crystal & case & theory & remark & quadrupole coupling C_Q of ¹⁷O [MHz] & field-gradient asymmetry η \\
\hline
amorphous InGaZnO4 (cooled at 270 K/ps) & O atom (bonded to 2 In and 1 Ga; 2.39 Å from the defect) at interstitial H (charge -1; as H on metal; nearest metals Ga at 1.6 Å, Ga at 2.0 Å, In at 2.6 Å, Zn at 3.5 Å and Zn at 3.5 Å) & r2SCAN meta-GGA & such values missed their lab check; a learned potential made the glass; usually not the lowest form at this charge & 5.76 & 0.41 \\